Simulation summary

Cl1 H2 K4 in #166 by r2SCAN+rVV10 => formation energy per atom -0.79 eV/atom
HP3-SiS2 by r2SCAN+rVV10 => calculated energy band gap 3.33 eV